| Crystal | Case | Method | Remark | Result |
|---|---|---|---|---|
| transfer of one hydrogen atom from HCOOH* to the surface, leaving HCOO*, on Ir(111) initially covered with 1.2 EtCp groups/nm² | slab cell with a surface area of 1.61 nm² | rev-vdW-DF2 | this method missed its lab check on clean surfaces' barriers | transition-state energy relative to the adsorbed reactant 0.17 eV; reverse activation energy relative to the separately adsorbed products 0.80 eV |
| breakdown of Rh(CH2CHCH2)(CO)2* into Rh(CO)2* and CH2CHCH2* on an Rh(211) surface carrying a preadsorbed H layer of 11.2 atoms per nm² | slab cell with a surface area of 1.07 nm² | RPBE//rev-vdW-DF2 | - | transition-state energy relative to the adsorbed reactant 0.24 eV; E_TS relative to the gas-phase reactant -0.89 eV |